{"formula": "monoclinic Mg2HgTe3", "sg": "Cc, No. 9", "xc": "evGW0", "calculated bandgap [eV]": 2.57}